Simulation summary

AgZnGa₆ (space group P4/mmm, #123), on the lattice of MgZnGa6 by WC → density of states within about 0.2 eV of the Fermi energy 0.365 states/eV per atom
ordered Sn₀.₂₅Si₀.₂₅Ge₀.₅ (space group R3m, #160), -1.5% biaxial strain in the (0001) plane by rev-vdW-DF2 → density of states within about 0.2 eV of the Fermi energy 0.074 states/eV per atom, elastic strain energy 4.932 meV/atom, mean in-plane stress σ_∥ (positive = tensile) -2.037 GPa